LAK ΔSCF on r2SCAN geometries run on amorphous indium gallium zinc oxide with an atomic ratio of In:Ga:Zn = 1:3:6, metal with a share of the trapped electrons at interstitial H (charge -1; with two electrons trapped on metals) (remark: not checked against measurements; a learned potential made the glass; without the cell's charged background, about 0.2 eV higher per unit of positive charge; some sites include a lasting rearrangement of the glass; most sites are probably less stable than at charge +1) finished: mean shift in Ga 2p core-electron binding energy (ΔCEBE) across 5 sites where the atom is gallium, measured from that element's average in the defect-free film = -0.41 eV, minimum Ga 2p core-level binding-energy shift over 5 Ga sites (relative to the Ga mean in the defect-free film) = -0.52 eV, Ga 2p chemical shift with respect to the average Ga 2p binding energy in the defect-free film, highest of 5 sites where that atom is gallium = -0.31 eV
r2SCAN ΔSCF run on a-InGaZnO4 model prepared by cooling at 270 K/ps, Ga atom (neighbours O at 1.84, 1.90 and 1.92 Å; H at 1.61 Å; nearest metal Zn at 3.08 Å; 1.62 Å from the defect) at an O vacancy holding two H (charge 0; as two H on metals; the missing O was bonded to 2 Ga and 1 Zn; nearest metals Zn at 1.8 Å, Ga at 2.0 Å, Ga at 2.2 Å, In at 3.6 Å and Zn at 3.7 Å) (remark: not checked against measurements; a learned potential made the glass; includes a lasting rearrangement of the glass) finished: Ga 2p chemical shift in binding energy, referenced to the average of all Ga sites in the defect-free film = 0.05 eV
r2SCAN ΔSCF run on amorphous gallium zinc oxide with an atomic Ga:Zn ratio of 5:1, Ga atom (with a share of the trapped electrons; neighbours O at 1.90, 1.92 and 1.93 Å; nearest metal Ga at 2.45 Å; 1.87 Å from the defect) at an O vacancy (charge 0; the missing O was bonded to 3 Ga; nearest metals Ga at 1.5 Å, Ga at 1.9 Å, Ga at 2.5 Å, Ga at 3.1 Å and Ga at 3.5 Å) (remark: not checked against measurements; a learned potential made the glass) finished: Ga 2p chemical shift in binding energy, referenced to the average of all Ga sites in the defect-free film = -0.52 eV
r2SCAN ΔSCF run on Ga2O3 in the amorphous state, Ga atom (neighbours O at 1.94, 1.95, 1.95 and 2.05 Å; H at 1.62 Å; nearest metal Ga at 2.93 Å; 1.62 Å from the defect) at an O vacancy holding one H (charge -1; as H on metal; the missing O was bonded to 3 Ga; nearest metals Ga at 1.6 Å, Ga at 1.9 Å, Ga at 2.4 Å, Ga at 3.2 Å and Ga at 3.5 Å) (remark: not checked against measurements; a learned potential made the glass; metals trap two of the electrons, and in HSE06 such forms are almost never as stable as charge +1; without the cell's charged background, about 0.2 eV higher per unit of positive charge) finished: Ga 2p chemical shift in binding energy, referenced to the average of all Ga sites in the defect-free film = 0.16 eV
r2SCAN ΔSCF run on amorphous indium gallium zinc oxide with an atomic ratio of In:Ga:Zn = 1:3:2, Ga atom (neighbours O at 1.80, 1.83 and 1.88 Å; H at 1.63 Å; nearest metal Ga at 3.05 Å; 1.63 Å from the defect) at an O vacancy holding two H (charge 0; as two H on metals; the missing O was bonded to 2 Ga and 1 Zn; nearest metals Ga at 1.9 Å, Ga at 2.0 Å, Zn at 2.2 Å, Ga at 3.1 Å and Ga at 3.2 Å) (remark: not checked against measurements; a learned potential made the glass) finished: Ga 2p chemical shift in binding energy, referenced to the average of all Ga sites in the defect-free film = -0.06 eV